First-principles data

- CuAl2 (space group I4/mcm), randomly placed Sn atoms on Al sites, 6.2 per 100 lattice sites, or 9% of the Al sites: r²SCAN on PBEsol geometries rough share of the projected density of states at the Fermi level (on Cu) 50 %, rough share of the projected density of states at the Fermi level (on Al) 38 %, rough share of the projected density of states at the Fermi level (on Sn) 12 %
- intermetallic Al3Sc (space group Pm-3m, cubic), randomly placed Ru atoms on Al sites, 2.9 defects per 100 lattice sites, i.e. 4% of the Al sublattice: r²SCAN on PBEsol geometries rough share of the projected density of states at the Fermi level (on Sc) 58 %, rough share of the projected density of states at the Fermi level (on Al) 24 %, rough share of the projected density of states at the Fermi level (on Ru) 18 %
- Zr4Al3 (space group P6/mmm), randomly placed Zr vacancies, 6.2 per 100 lattice sites, or 11% of the Zr sites, begun with parallel moments: PBEsol (remark: many defects may have changed form on relaxing; relaxed without spin) rough share of the projected density of states at the Fermi level (on Zr) 95 %, rough share of the projected density of states at the Fermi level (on Al) 5 %
- CoSi2 (space group Fm-3m), randomly placed Cl atoms on Co sites, 2.9 per 100 lattice sites, or 9% of the Co sites: r²SCAN on PBEsol geometries (remark: many defects may have changed form on relaxing) rough share of the projected density of states at the Fermi level (on Co) 72 %, rough share of the projected density of states at the Fermi level (on Si) 26 %, rough share of the projected density of states at the Fermi level (on Cl) 2 %
- Rh (space group Fm-3m, cubic), randomly placed Mo atoms on Rh sites, 5.8 for every 100 atomic sites of the perfect crystal: r²SCAN on PBEsol geometries rough share of the projected density of states at the Fermi level (on Rh) 96 %, rough share of the projected density of states at the Fermi level (on Mo) 4 %
- Ta (space group Im-3m), randomly placed Ge atoms on Ta sites, 12.0 per 100 lattice sites: r²SCAN on PBEsol geometries rough share of the projected density of states at the Fermi level (on Ta) 98 %, rough share of the projected density of states at the Fermi level (on Ge) 2 %
- Ru (space group P63/mmc, hexagonal), randomly placed S atoms on Ru sites, 6.2 for every 100 atomic sites of the perfect crystal: r²SCAN on PBEsol geometries rough share of the projected density of states at the Fermi level (on Ru) 99 %, rough share of the projected density of states at the Fermi level (on S) 1 %
- Mo (space group Im-3m, cubic), randomly placed Ag atoms on Mo sites, 12.0 for every 100 atomic sites of the perfect crystal: r²SCAN on PBEsol geometries rough share of the projected density of states at the Fermi level (on Mo) 94 %, rough share of the projected density of states at the Fermi level (on Ag) 6 %
- intermetallic PtAl2 (space group Fm-3m, cubic), randomly placed Al atoms on Pt sites, 5.8 defects per 100 lattice sites, i.e. 17% of the Pt sublattice: r²SCAN on PBEsol geometries rough share of the projected density of states at the Fermi level (on Al) 36 %, rough share of the projected density of states at the Fermi level (on Pt) 64 %
- NiSi (nickel silicide) (space group Pnma, orthorhombic), randomly placed Sn atoms on Si sites, 6.2 defects per 100 lattice sites, i.e. 12% of the Si sublattice: r²SCAN on PBEsol geometries rough share of the projected density of states at the Fermi level (on Ni) 79 %, rough share of the projected density of states at the Fermi level (on Si) 17 %, rough share of the projected density of states at the Fermi level (on Sn) 5 %